Simulation summary

When antiperovskite Mg$_{3}$NBi is calculated with r2SCAN, the calculated smallest direct gap is 1.370 eV.

When Zr$_{3}$C$_{2}$Si (space group #194) is calculated with r2SCAN, the basal-plane ρ$_{e}$-ph at 300 K is 28.80 micro-ohm cm, the e-ph resistivity at 300 K (I ∥ c) is 34.19 micro-ohm cm, the e-ph coupling constant is 0.560 and the conduction-electron mean free path at 300 K is 5.944 nm.

We ran PBEsol on Ca$_{2}$Mg$_{2}$Au$_{4}$AlGa (space group #21) and found that its density of states within about 0.4 eV of the Fermi energy is 0.452 states/eV per atom, its largest normal-mode wavenumber at the simulation cell's Brillouin-zone center is 322.7 cm⁻¹ and its ΔE$_{mix}$ vs. I$\bar{4}$m2 CaMgAu$_{2}$Al and I$\bar{4}$m2 CaMgAu$_{2}$Ga is -0.585 meV/atom.

We ran HSE06 on Hf3MoSe5Te3 (space group P3m1) and found that its density of states within about 0.4 eV of the Fermi energy is 0.245 states/eV per atom.

We ran HLE17 on Fe$_{3}$Co$_{4}$Ge (space group #123) (pressurized to 4 GPa) and found that its net spin moment is 1.90 μ_B/atom.

We ran HSE06 on AgPbP (space group #160) and found that its calculated bandgap is 0.89 eV.

We ran r2SCAN on Hf$_{2}$GaBi$_{3}$ (space group #115) (-4.5% (001) biaxial strain) and found that its lattice parameter a is 3.865 angstrom, its unit cell dimension c is 9.089 angstrom, its crystallographic density D$_{x}$ is 12.89 g/cm3, its ⟨d$_{NN}$⟩ is 2.898 angstrom, its smallest first-neighbour distance of gallium is 2.733 angstrom and its longest Ga–neighbour distance in the first coordination sphere is 3.013 angstrom.

When Ru3As7P5 (space group P1) is calculated with HSE06, the calculated smallest direct gap is 1.791 eV.

When SrCa2As2 (space group P-3m1) is calculated with GLLB-SC, the hole effective mass m$_{h}$* harmonically averaged over directions is 0.630 m₀.

We ran HSE03 on HfSeS (space group #156) and found that its calculated bandgap is 1.27 eV.

When ordered SnS$_{0.5}$Se$_{0.5}$ (space group #141) is calculated with r2SCAN, the crystallographic density D$_{x}$ is 5.582 g/cm3, the ⟨d$_{NN}$⟩ is 2.901 angstrom, the lattice parameter a is 5.924 angstrom, the unit cell dimension c is 11.81 angstrom and the ⟨d⟩ from the Sn site to its 6 NNs is 2.960 angstrom.

When Sr$_{2}$ScTaO$_{6}$ (space group #123) is calculated with PBEsol, the lowest Γ-point phonon frequency excluding acoustic modes (imaginary reported as negative) is -143.2 cm⁻¹, the ⟨ε$_{∞}$⟩ is 4.770, the direction-averaged n(0) is 2.184 and the extraordinary minus ordinary refractive index is 0.016.